* TiTaN [P3m1], species: O2: DFT-r2SCAN exothermicity of the O₂ uptake reaction 9.56 eV per molecule, relative mass taken up as O₂ in the first step 2.6 %